* rutile stannic oxide (space group P4_2/mnm), C substitutional on O, -1 charge state with 1 unpaired e⁻: DFT-PBEsol shortest C–Sn interatomic distance 2.07 angstrom, radial force constant of the shortest C–Sn pair 14.4 eV/Å², 2nd to 3rd shortest C–Sn interatomic distance 2.08 angstrom, radial force constant k_r between C and each of the 2nd to 3rd closest neighbouring Sn atoms 13.1 eV/Å², shortest C–O interatomic distance 2.73 angstrom, radial force constant of the shortest C–O pair 3.7 eV/Å²